Simulation summary

formula  symmetry  method  DOS near E_F (about ±0.4 eV) [states/eV per atom]  energy relative to the ordered Fmm2 structure [meV per atom]
Rh₂CuNiAl₂  No. 65  DFT (r2SCAN)  0.522  -10.16